formula & symmetry & case & experiment & functional & remark & result \\
\hline
monoclinic Mg₃Cd₂Zn₃S₈ & Pm, #6 & Sb_Mg center (site 3 of 3), 1 in 6 & - & HSE06 & - & substitution energy 4.97 eV \\
tetragonal Ru₄AuAl₅ & P4/mmm, #123 & (110) slab, 6.4 Å film & - & LDA & doubtful: it includes the strain energy of another functional's geometry & surface energy 2.43 J/m² \\
B1 tantalum monocarbide & - & (001) slab, 8.9 Å film & TaC (phase not stated): mean surface energy 1.29 J/m² (1373 K) & r2SCAN & - & surface energy 1.67 J/m² \\
Mn5Ir & P-62m & (10-10) surface, 7.6 Å film & - & PBEsol & - & mean distance to the nearest neighbour 2.325 Å; distance between the film's outermost nuclei 6.013 Å; shortest distance between two atoms 2.213 Å \\
trigonal Li₂UN₂ & P3̄m1, #164 & (112̄0) slab, 8.6 Å film & - & PBEsol & - & surface energy 1.36 J/m² \\
tetragonal HfZrTa₂Si₂ & I4mm, #107 & - & - & BEEF-vdW & - & volume 18.1 Å³ per atom \\
trigonal CoNiW₂P₄ & P3̄m1, #164 & - & - & PBEsol & without LO-TO splitting & highest zone-center phonon 401 cm⁻¹ \\
tetragonal Ca₄Mg & P4̄2₁c, #114 & (001) slab, 15.4 Å film & - & LDA & doubtful: it includes the strain energy of another functional's geometry & surface energy 0.63 J/m² \\
hexagonal YPtNi & P6̄2m, #189 & (101̄0) slab, 17.6 Å film & - & HSE06 & - & density of states within about 0.2 eV of the Fermi level 0.428 states/eV per atom \\
triclinic Cu₄AlGa₃Se₂Te₆ & P1, #1 & - & - & N12 & doubtful: it includes the strain energy of another functional's geometry & energy of mixing from Cu2Ga2SeTe3 and Cu2Al2SeTe3 in the Cm structure 0.815 meV/atom \\
triclinic AuAs₂OF₁₁ & P1, #1 & close pair & - & r²SCAN+D3(BJ) & - & shortest distance between the two O atoms 2.412 Å \\
cubic DyAgCu₄ & F4̄3m, #216 & In_Ag center, 1 in 4 & - & PBEsol+SOC & - & density of states within about 0.4 eV of the Fermi level 1.154 states/eV per atom; net spin moment of the cell 18.97 μB; largest spin moment on one atom 4.589 μB; largest orbital moment on one atom, in size 2.813 μB \\
monoclinic lutetium tantalate (LuTaO₄) & C2/m, #12 & (110) slab, 11.3 Å film & - & r2SCAN & - & electron affinity 2.27 eV \\
trigonal BaCa₂Br₆ & P3̄1m, #162 & (112̄0) slab, 3.7 Å film & - & HSEsol & - & calculated band gap 5.29 eV \\
rhombohedral vanadium diselenide (VSe₂) & R3m, #160 & sheet, 2 layers & - & rVV10 & - & magnetic moment 0.32 μB per atom \\
monoclinic IrPt₂PdSi₄ & Pm, #6 & - & - & PET-MAD-S 1.6 (machine-learned potential) & - & bulk modulus 170 GPa \\